## Sc2IrCo in Fm-3m, neutral missing cobalt atom, 32-atom supercell
r2SCAN+rVV10 results
D(E) averaged from about 0.4 eV below to about 0.4 eV above E_F: 0.428 states/eV per atom
spin polarization near the Fermi level: -8.44 %
net μ_spin per cell: 2.583 μ_B
maximum local spin moment: 1.293 μ_B

## Al4S4TeSe in Cm
r2SCAN+D3(BJ) results
incompressibility: 31 GPa

## (10-11) Mn2Te3 surface in P63/mcm, 4.0-Å-thick slab
PBEsol results
work function Φ: 4.78 eV

## Mo4C3 in R3m, neutral missing molybdenum atom (site 3 of 4), 28-atom supercell
LDA results
D(E) averaged from about 0.4 eV below to about 0.4 eV above E_F: 0.578 states/eV per atom

## TaNbW6S12Se4 in Imm2
r2SCAN+D3(BJ) results
E_form: -0.94 eV per atom

## MnNiP in P4/nmm
PET-OMat-S (machine-learned potential) results
lowest ω_opt(Γ) (< 0 if imaginary): 140.9 cm-1

## GaAl4P2As3 in Imm2
PBEsol results
remark: without LO-TO splitting
highest-frequency Γ mode without LO–TO splitting: 437 cm-1

## CsClF in I4/mmm
r2SCAN+SOC results
remark: doubtful: it includes the strain energy of another functional's geometry
E_form: -2.01 eV per atom

## (100) V2WCr3 surface in Cmmm, 6.2-Å-thick slab
r²SCAN results
mean nearest-neighbour (NN) spacing: 2.497 Å
extent of the slab's atomic coordinates along the surface normal: 4.216 Å
minimum nearest-neighbour distance: 2.483 Å

## V3RhAu in I4mm, silver on the rhodium site, 1 in every 5 substituted
optB86b-vdW results
D(E) averaged from about 0.4 eV below to about 0.4 eV above E_F: 0.905 states/eV per atom

## NiPtAg4Cu10 in Pm
HSE06 results
calculated band gap E_g: 0.00 eV

## TaMo7 in R-3m, (10-10) surface, 6.4 Å film
PBEsol results
D(E) averaged from about 0.2 eV below to about 0.2 eV above E_F: 1.002 states/eV per atom